Simulation summary

| Formula | Space group | Functional | E_form [eV/atom] |
|---|---|---|---|
| Ag9Zn2 | C2/m | r²SCAN | 0.0 |